Computed values

Within hybrid DFT (HSE06), a pair made of a gallium-for-aluminum substitution and a calcium-for-aluminum substitution in 2H-aluminum nitride (charge +1, spin 1, about C1 symmetry, nucleus: Al with 4 N at 1.85 to 1.93 Å, 1.93 Å from the atom with the most spin) is found to have a quadrupole coupling eQVzz/h of ²⁷Al of 9.18 MHz, a field-gradient asymmetry η of 0.43, a net spin on the atom (in its Voronoi cell) of -0.002 electrons, a net s spin on the atom (in its PAW sphere) of -0.003 electrons, a net p spin on the atom (in its PAW sphere) of -0.005 electrons and a net d spin on the atom (in its PAW sphere) of 0.003 electrons.